| compound | symmetry | system | functional | remark | result |
|---|---|---|---|---|---|
| half-Heusler ZrPdSn | - | - | PET-OMat-S (machine-learned potential) | - | frequency of the highest optical mode at Γ in the computed cell 199.7 cm-1 |
| K₄ZnP₂ | R3̄m, no. 166 | (112̄0) facet, d_slab = 8.5 Å | DFT (LDA) | - | ionization potential 2.99 eV |
| Pb₂Bi₂Te₅ | Cm, no. 8 | (010) facet, d_slab = 12.7 Å | HSE06@PBE | - | ionization potential 5.12 eV |
| W₂MoSi₆ | Immm, no. 71 | (001) facet, d_slab = 9.7 Å | DFT (PBE) | - | work function Φ 4.89 eV |
| Li₉BiSb₂ | Immm, no. 71 | - | DFT (PBEsol) | - | volume 17.5 Å3/atom |
| HfO2 | - | (100) film, about 7 Å thick | DFT (r2SCAN) | - | ionization potential 6.07 eV |
| Ag₂PdSn | P3m1, no. 156 | - | DFT (PBEsol) | - | formation enthalpy -0.05 eV/atom |
| Sb₄S₃Se₃ | Pm, no. 6 | ultrathin sheet, 1-layer-thick film | PBE+D3(BJ) | doubtful | ionization potential 5.45 eV |
| Ga₂Al₄AsP₂Sb₃ | Pm, no. 6 | - | DFT (PBEsol) | - | ρ 4.177 g/cc; mean nearest-neighbour (NN) spacing 2.474 Å; cell parameter a 7.134 Å; cell length b 4.123 Å; length of lattice vector c 10.13 Å; lattice angle β of the conventional cell 90.01 deg |
| LiAgF₂ | P6₃/mmc, no. 194 | (112̄0) facet, d_slab = 4.4 Å | DFT (PBEsol) | - | ionization potential 6.12 eV |
| Pb₃S₂Se | Immm, no. 71 | neutral point defect Pb_Se, 30 atoms per supercell | PW91 | - | theoretical electronic gap between occupied and empty levels 0.000 eV |
| Ti₂NbVO₈ | P1, no. 1 | neutral point defect v_O (next to 2 Nb and 1 Ti), 36 atoms per supercell | DFT (LDA) | doubtful: the moment doesn't fit the electron count, so bands are partly filled on this k-mesh | total spin magnetic moment of the cell 5.476 μ_B; largest local magnetic moment (spin contribution) 1.054 μ_B |
| FeIrAl2 | Fm-3m | (110) surface, 6.2 Å film | DFT (PBEsol) | - | magnetic moment 0.48 μB per atom |
| SiSn | R3m, no. 160 | point defect Bi_Sn (next to 4 Sn), 1 out of 16 | DFT (PBEsol) | - | cell parameter a 4.225 Å; length of lattice vector c 41.93 Å; average of the 4 shortest interatomic distances from the doping site 2.869 Å; relative variation of the volume per atom 0.725 % |
| V₂HfTa₂C₅ | Imm2, no. 44 | (010) facet, d_slab = 6.6 Å | DFT (PBE) | - | electronic DOS in a window of about ±0.2 eV centered on the Fermi energy 0.414 states/eV per atom |
| TiNb₂CN₂ | P3̄m1, no. 164 | (101̄0) facet, d_slab = 5.4 Å | DFT (PBE) | - | electronic DOS in a window of about ±0.2 eV centered on the Fermi energy 0.533 states/eV per atom |